Relaxed structures from a DFT study of SiHOC(CH3)(CHC(CH3)(O)) adsorbed on Pt(111)

They can include metastable forms and reference structures, such as a clean host or a free molecule. Learned potentials proposed many of the starting structures, and made any amorphous part.

A slab (C5H8O2Pt76Si), relaxed in rev-vdW-DF2 with the first 38 atoms held:
92
Lattice="12.1874 0 0 -6.0937 10.5546 0 0 0 25" pbc="T T F"
Pt 0 0 6
Pt 4.811 0.555 6
Pt 9.622 1.111 6
Pt 2.245 1.667 6
Pt 7.056 2.222 6
Pt -0.321 2.777 6
Pt 4.49 3.333 6
Pt 9.301 3.889 6
Pt 1.924 4.444 6
Pt 6.735 5 6
Pt -0.641 5.555 6
Pt 4.169 6.111 6
Pt -3.207 6.666 6
Pt 1.604 7.222 6
Pt 6.414 7.777 6
Pt -0.962 8.333 6
Pt 3.849 8.888 6
Pt -3.528 9.444 6
Pt 1.283 9.999 6
Pt 3.207 0.37 8.283
Pt 8.018 0.926 8.283
Pt 0.641 1.481 8.283
Pt 5.452 2.037 8.283
Pt 10.263 2.592 8.283
Pt 2.886 3.148 8.283
Pt 7.697 3.703 8.283
Pt 0.321 4.259 8.283
Pt 5.132 4.814 8.283
Pt -2.245 5.37 8.283
Pt 2.566 5.925 8.283
Pt 7.377 6.481 8.283
Pt 0 7.036 8.283
Pt 4.811 7.592 8.283
Pt -2.566 8.147 8.283
Pt 2.245 8.703 8.283
Pt -5.132 9.258 8.283
Pt -0.321 9.814 8.283
Pt 4.49 10.369 8.283
Pt 11.249 1.284 10.535
Pt 3.854 1.844 10.533
Pt 8.677 2.406 10.528
Pt 1.282 2.96 10.521
Pt 6.102 3.522 10.531
Pt 3.513 4.639 10.523
Pt 8.351 5.185 10.539
Pt 5.78 6.3 10.537
Pt 3.191 7.411 10.532
Pt 5.464 9.063 10.537
Pt 2.889 10.183 10.526
Pt 1.636 0.137 10.584
Pt 6.4 0.735 10.569
Pt -1.275 4.079 10.553
Pt 0.938 5.746 10.56
Pt -1.601 6.855 10.597
Pt -4.141 7.962 10.587
Pt 0.61 8.513 10.584
Pt -1.914 9.619 10.591
Pt 9.646 1.114 12.829
Pt 2.22 1.693 12.781
Pt 7.099 2.244 12.82
Pt -0.303 2.752 12.837
Pt 4.494 3.371 12.791
Pt 1.945 4.451 12.835
Pt 6.71 4.992 12.834
Pt 4.176 6.124 12.825
Pt 1.631 7.221 12.839
Pt 6.408 7.787 12.843
Pt 3.872 8.892 12.83
Pt 1.344 9.994 12.826
Pt -6.084 10.544 12.843
Pt 4.866 0.611 12.875
Pt 9.314 3.86 12.852
Pt -0.576 5.52 12.94
Pt -3.283 6.629 12.894
Pt -0.923 8.352 13.015
Pt -3.477 9.424 13.018
Si -2.042 5.867 14.696
O 4.336 0.904 14.984
C -2.73 9.269 15.019
C -1.416 8.478 15.068
C 3.44 0.128 15.414
H 0.071 10.039 15.493
O -1.674 7.207 15.625
H -3.518 8.724 15.557
H -2.371 4.883 15.766
H 0.598 8.359 15.793
C -0.248 9.056 15.855
H 1.441 0.344 16.136
C 2.459 0.655 16.416
H 2.518 1.748 16.477
H -0.546 9.138 16.917
H 2.675 0.214 17.404

A slab (C5H8O2Pt76Si), relaxed in rev-vdW-DF2 with the first 38 atoms held:
92
Lattice="12.1874 0 0 -6.0937 10.5546 0 0 0 25" pbc="T T F"
Pt 0 0 6
Pt 4.811 0.555 6
Pt 9.622 1.111 6
Pt 2.245 1.667 6
Pt 7.056 2.222 6
Pt -0.321 2.777 6
Pt 4.49 3.333 6
Pt 9.301 3.889 6
Pt 1.924 4.444 6
Pt 6.735 5 6
Pt -0.641 5.555 6
Pt 4.169 6.111 6
Pt -3.207 6.666 6
Pt 1.604 7.222 6
Pt 6.414 7.777 6
Pt -0.962 8.333 6
Pt 3.849 8.888 6
Pt -3.528 9.444 6
Pt 1.283 9.999 6
Pt 3.207 0.37 8.283
Pt 8.018 0.926 8.283
Pt 0.641 1.481 8.283
Pt 5.452 2.037 8.283
Pt 10.263 2.592 8.283
Pt 2.886 3.148 8.283
Pt 7.697 3.703 8.283
Pt 0.321 4.259 8.283
Pt 5.132 4.814 8.283
Pt -2.245 5.37 8.283
Pt 2.566 5.925 8.283
Pt 7.377 6.481 8.283
Pt 0 7.036 8.283
Pt 4.811 7.592 8.283
Pt -2.566 8.147 8.283
Pt 2.245 8.703 8.283
Pt -5.132 9.258 8.283
Pt -0.321 9.814 8.283
Pt 4.49 10.369 8.283
Pt 11.238 1.279 10.532
Pt 1.301 2.949 10.527
Pt -1.275 4.053 10.524
Pt 3.55 4.604 10.548
Pt 8.346 5.159 10.529
Pt 0.982 5.726 10.53
Pt 5.792 6.279 10.538
Pt -1.59 6.846 10.535
Pt 3.217 7.398 10.527
Pt 5.471 9.064 10.533
Pt 2.889 10.171 10.52
Pt 1.633 0.169 10.558
Pt 6.393 0.742 10.639
Pt 3.879 1.838 10.596
Pt 8.648 2.378 10.552
Pt 6.103 3.5 10.57
Pt -4.142 7.97 10.551
Pt 0.611 8.507 10.6
Pt -1.909 9.649 10.569
Pt 9.681 1.093 12.838
Pt 2.237 1.681 12.807
Pt -0.287 2.758 12.83
Pt 9.373 3.863 12.828
Pt 1.948 4.442 12.842
Pt -0.596 5.514 12.808
Pt 4.191 6.12 12.827
Pt -3.195 6.601 12.79
Pt 1.668 7.186 12.836
Pt 6.437 7.763 12.824
Pt 3.906 8.875 12.829
Pt 1.399 9.973 12.82
Pt -6.057 10.538 12.836
Pt 4.473 3.373 12.931
Pt 6.769 5.016 12.86
Pt -0.895 8.277 12.883
Pt -3.503 9.406 12.921
Pt 7.172 2.24 12.965
Pt 4.908 0.528 13.054
Si 5.897 3.067 14.724
O -1.733 8.27 14.815
C -2.644 9.242 14.942
C 3.934 0.102 14.986
H 3.157 0.842 15.209
C 5.27 0.518 15.301
H 7.347 0.03 15.505
H 0.165 9.149 15.538
O 5.419 1.811 15.749
H -4.189 7.924 15.665
H 6.223 4.093 15.754
C 0.274 10.196 15.828
C -3.762 8.906 15.911
H -4.556 9.665 15.889
H -3.338 8.859 16.93
H 0.241 10.276 16.93

A slab (C5H8O2Pt76Si), relaxed in rev-vdW-DF2 with the first 38 atoms held:
92
Lattice="12.1874 0 0 -6.0937 10.5546 0 0 0 25" pbc="T T F"
Pt 0 0 6
Pt 4.811 0.555 6
Pt 9.622 1.111 6
Pt 2.245 1.667 6
Pt 7.056 2.222 6
Pt -0.321 2.777 6
Pt 4.49 3.333 6
Pt 9.301 3.889 6
Pt 1.924 4.444 6
Pt 6.735 5 6
Pt -0.641 5.555 6
Pt 4.169 6.111 6
Pt -3.207 6.666 6
Pt 1.604 7.222 6
Pt 6.414 7.777 6
Pt -0.962 8.333 6
Pt 3.849 8.888 6
Pt -3.528 9.444 6
Pt 1.283 9.999 6
Pt 3.207 0.37 8.283
Pt 8.018 0.926 8.283
Pt 0.641 1.481 8.283
Pt 5.452 2.037 8.283
Pt 10.263 2.592 8.283
Pt 2.886 3.148 8.283
Pt 7.697 3.703 8.283
Pt 0.321 4.259 8.283
Pt 5.132 4.814 8.283
Pt -2.245 5.37 8.283
Pt 2.566 5.925 8.283
Pt 7.377 6.481 8.283
Pt 0 7.036 8.283
Pt 4.811 7.592 8.283
Pt -2.566 8.147 8.283
Pt 2.245 8.703 8.283
Pt -5.132 9.258 8.283
Pt -0.321 9.814 8.283
Pt 4.49 10.369 8.283
Pt 1.592 0.178 10.532
Pt 1.265 2.95 10.523
Pt 6.11 3.498 10.548
Pt -1.289 4.076 10.539
Pt 3.531 4.613 10.523
Pt 8.358 5.182 10.541
Pt 0.957 5.726 10.52
Pt 5.786 6.283 10.531
Pt 3.216 7.405 10.521
Pt -4.158 7.952 10.527
Pt 5.458 9.071 10.525
Pt 6.416 0.732 10.618
Pt 11.182 1.285 10.577
Pt 3.859 1.828 10.553
Pt 8.658 2.391 10.576
Pt -1.576 6.894 10.604
Pt 0.643 8.525 10.555
Pt -1.903 9.624 10.578
Pt 2.867 10.192 10.588
Pt 12.183 0.003 12.848
Pt 2.208 1.676 12.808
Pt -0.325 2.769 12.838
Pt 4.49 3.37 12.823
Pt 9.325 3.914 12.841
Pt 1.932 4.419 12.822
Pt 6.747 5.025 12.832
Pt -0.635 5.539 12.841
Pt 4.195 6.097 12.818
Pt -3.197 6.678 12.842
Pt 1.636 7.133 12.771
Pt 6.433 7.779 12.828
Pt 3.909 8.856 12.808
Pt -3.549 9.433 12.799
Pt 4.794 0.612 12.883
Pt 7.037 2.29 12.92
Pt 1.345 9.867 12.948
Pt 9.641 1.088 13.04
Pt -0.927 8.351 13.034
Si 8.109 1.453 14.776
O 4.48 0.432 15.003
C -0.362 8.938 15.011
C 1.068 9.511 14.99
H 1.947 7.526 15.26
H 3.092 8.882 15.477
C -1.367 9.882 15.538
O 7.326 0.221 15.618
H -0.378 7.986 15.561
C 2.055 8.555 15.643
H 8.481 2.351 15.909
H -2.619 8.576 16.647
H 1.858 8.553 16.731
C -2.089 9.531 16.799
H -2.804 10.316 17.069
H -1.366 9.373 17.615

A slab (C5H8O2Pt76Si), relaxed in rev-vdW-DF2 with the first 38 atoms held:
92
Lattice="12.1874 0 0 -6.0937 10.5546 0 0 0 25" pbc="T T F"
Pt 0 0 6
Pt 4.811 0.555 6
Pt 9.622 1.111 6
Pt 2.245 1.667 6
Pt 7.056 2.222 6
Pt -0.321 2.777 6
Pt 4.49 3.333 6
Pt 9.301 3.889 6
Pt 1.924 4.444 6
Pt 6.735 5 6
Pt -0.641 5.555 6
Pt 4.169 6.111 6
Pt -3.207 6.666 6
Pt 1.604 7.222 6
Pt 6.414 7.777 6
Pt -0.962 8.333 6
Pt 3.849 8.888 6
Pt -3.528 9.444 6
Pt 1.283 9.999 6
Pt 3.207 0.37 8.283
Pt 8.018 0.926 8.283
Pt 0.641 1.481 8.283
Pt 5.452 2.037 8.283
Pt 10.263 2.592 8.283
Pt 2.886 3.148 8.283
Pt 7.697 3.703 8.283
Pt 0.321 4.259 8.283
Pt 5.132 4.814 8.283
Pt -2.245 5.37 8.283
Pt 2.566 5.925 8.283
Pt 7.377 6.481 8.283
Pt 0 7.036 8.283
Pt 4.811 7.592 8.283
Pt -2.566 8.147 8.283
Pt 2.245 8.703 8.283
Pt -5.132 9.258 8.283
Pt -0.321 9.814 8.283
Pt 4.49 10.369 8.283
Pt 6.424 0.737 10.526
Pt 3.858 1.844 10.523
Pt 8.686 2.4 10.533
Pt 1.273 2.969 10.521
Pt 6.111 3.52 10.524
Pt -1.278 4.07 10.539
Pt 3.527 4.628 10.522
Pt 8.358 5.195 10.55
Pt 0.95 5.752 10.536
Pt 3.192 7.411 10.53
Pt 2.876 10.18 10.531
Pt 1.601 0.173 10.553
Pt 11.256 1.252 10.604
Pt 5.786 6.31 10.551
Pt -1.614 6.867 10.574
Pt -4.174 7.966 10.618
Pt 0.596 8.519 10.578
Pt 5.464 9.074 10.576
Pt -1.945 9.613 10.588
Pt 4.866 0.596 12.808
Pt 9.634 1.099 12.844
Pt 2.255 1.762 12.771
Pt 7.078 2.221 12.825
Pt -0.319 2.79 12.845
Pt 4.51 3.359 12.812
Pt 9.316 3.855 12.836
Pt 1.924 4.474 12.824
Pt 6.752 4.959 12.82
Pt -0.621 5.545 12.841
Pt 4.145 6.103 12.803
Pt 1.594 7.233 12.839
Pt 3.817 8.894 12.804
Pt -3.209 6.594 12.924
Pt 6.418 7.721 12.881
Pt -3.504 9.59 12.946
Pt 1.287 10.003 12.852
Pt -0.95 8.364 13.036
Pt -6.063 10.542 13.03
Si -2.357 7.662 14.776
O 6.062 7.817 15
C -3.857 9.874 14.987
C -5.38 10.101 15.01
H 2.632 1.454 15.252
H 4.061 0.4 15.472
C 6.041 8.952 15.53
H 0.477 0.469 15.56
C 2.976 0.479 15.638
O -3.403 8.682 15.615
H -1.788 6.877 15.91
H 4.517 9.948 16.622
H 2.783 0.438 16.726
C 5.24 9.131 16.78
H 4.71 8.207 17.038
H 5.9 9.438 17.607

A slab (C5H8O2Pt76Si), relaxed in rev-vdW-DF2 with the first 38 atoms held:
92
Lattice="12.1874 0 0 -6.0937 10.5546 0 0 0 25" pbc="T T F"
Pt 0 0 6
Pt 4.811 0.555 6
Pt 9.622 1.111 6
Pt 2.245 1.667 6
Pt 7.056 2.222 6
Pt -0.321 2.777 6
Pt 4.49 3.333 6
Pt 9.301 3.889 6
Pt 1.924 4.444 6
Pt 6.735 5 6
Pt -0.641 5.555 6
Pt 4.169 6.111 6
Pt -3.207 6.666 6
Pt 1.604 7.222 6
Pt 6.414 7.777 6
Pt -0.962 8.333 6
Pt 3.849 8.888 6
Pt -3.528 9.444 6
Pt 1.283 9.999 6
Pt 3.207 0.37 8.283
Pt 8.018 0.926 8.283
Pt 0.641 1.481 8.283
Pt 5.452 2.037 8.283
Pt 10.263 2.592 8.283
Pt 2.886 3.148 8.283
Pt 7.697 3.703 8.283
Pt 0.321 4.259 8.283
Pt 5.132 4.814 8.283
Pt -2.245 5.37 8.283
Pt 2.566 5.925 8.283
Pt 7.377 6.481 8.283
Pt 0 7.036 8.283
Pt 4.811 7.592 8.283
Pt -2.566 8.147 8.283
Pt 2.245 8.703 8.283
Pt -5.132 9.258 8.283
Pt -0.321 9.814 8.283
Pt 4.49 10.369 8.283
Pt 1.621 0.198 10.527
Pt 6.413 0.732 10.543
Pt 11.239 1.311 10.526
Pt -1.276 4.073 10.53
Pt 8.338 5.192 10.524
Pt -1.596 6.853 10.529
Pt -4.163 7.973 10.535
Pt 0.654 8.496 10.527
Pt 5.459 9.078 10.536
Pt 2.899 10.184 10.525
Pt 3.877 1.873 10.592
Pt 8.625 2.412 10.578
Pt 1.308 2.988 10.551
Pt 6.084 3.514 10.609
Pt 3.559 4.613 10.63
Pt 0.986 5.731 10.552
Pt 5.754 6.303 10.555
Pt 3.214 7.393 10.552
Pt -1.901 9.656 10.563
Pt 0.017 0.012 12.825
Pt 9.673 1.118 12.818
Pt 2.215 1.661 12.8
Pt -0.32 2.79 12.839
Pt 9.338 3.92 12.828
Pt 6.79 5.062 12.797
Pt -0.655 5.575 12.833
Pt -3.178 6.701 12.828
Pt 6.456 7.814 12.842
Pt -0.941 8.335 12.827
Pt 3.887 8.931 12.837
Pt -3.504 9.463 12.833
Pt 1.328 9.956 12.787
Pt 4.836 0.544 12.943
Pt 7.145 2.195 12.889
Pt 1.861 4.434 12.94
Pt 4.22 6.212 12.95
Pt 1.606 7.24 12.87
Pt 4.51 3.374 13.047
Si 2.83 5.57 14.707
O 6.694 1.567 14.842
C 5.402 1.254 14.964
C 4.415 2.378 14.999
H 3.386 2.077 15.222
C 4.723 3.743 15.304
H 6.885 3.653 15.522
H 6.173 5.31 15.484
O 3.68 4.527 15.735
H 2.117 6.365 15.747
H -0.318 9.817 15.703
C 6.031 4.268 15.813
C 5.134 0.121 15.939
H -2.013 10.363 15.914
H 5.954 4.286 16.916
H 5.377 0.473 16.958
